Simulation summary

We ran r²SCAN on LuScMn2Ru2Si4 in C222 and found that its avg. distance from Lu to its 16 NNs is 3.110 Å.